Computed values

Within LDA against the same mixture, K<sub>2</sub>CuAuI<sub>4</sub> [Fmm2, orthorhombic] (compare: mixture) is found to have a formation energy with respect to competing phases (LDA) of 84 meV per atom.
Within LDA against the same mixture, ScCoSi2 [Cmcm] (compare: mixture) is found to have a formation energy with respect to competing phases (LDA) of 67 meV per atom.
Within LDA against the same mixture, Cs2SnGeBr6 [P21/m] (compare: mixture) is found to have a formation energy with respect to competing phases (LDA) of -6 meV per atom.
LiBePdBr<sub>5</sub> [Pm, monoclinic] (compare: mixture) was studied in LDA against the same mixture, where its formation energy with respect to competing phases (LDA) equals 43 meV per atom.
LiCa<sub>2</sub>Pd<sub>2</sub> [Immm, orthorhombic] (compare: mixture) was studied in LDA against the same mixture, where its formation energy with respect to competing phases (LDA) equals -24 meV per atom.
Within LDA against the same mixture, BaAl2TeI6 [P1] (compare: mixture) is found to have a formation energy with respect to competing phases (LDA) of 27 meV per atom.
Th<sub>3</sub>C<sub>2</sub>As [P-3m1, trigonal] (compare: mixture) was studied in LDA against the same mixture, where its formation energy with respect to competing phases (LDA) equals 11 meV per atom.
Within LDA against the same mixture, DyPd2Bi [Fm-3m] (compare: mixture) is found to have a formation energy with respect to competing phases (LDA) of 102 meV per atom.
SrCu2O2 [I41/amd] (compare: mixture) was studied in LDA against the same mixture, where its formation energy with respect to competing phases (LDA) equals 29 meV per atom.
Within LDA against the same mixture, Hf<sub>2</sub>PdH<sub>2</sub> [I4/mmm, tetragonal] (compare: mixture) is found to have a formation energy with respect to competing phases (LDA) of 19 meV per atom.
Within LDA against the same mixture, NbMoSeS<sub>2</sub> [P2<sub>1</sub>/m, monoclinic] (compare: mixture) is found to have a formation energy with respect to competing phases (LDA) of 33 meV per atom.
Ni<sub>3</sub>In<sub>2</sub>Se<sub>2</sub> [R-3m, rhombohedral] (compare: mixture) was studied in LDA against the same mixture, where its formation energy with respect to competing phases (LDA) equals -94 meV per atom.
BaGe3 [P63/mmc] (compare: mixture) was studied in LDA against the same mixture, where its formation energy with respect to competing phases (LDA) equals -8 meV per atom.
BaHF [P4/nmm] (compare: mixture) was studied in LDA against the same mixture, where its formation energy with respect to competing phases (LDA) equals 53 meV per atom.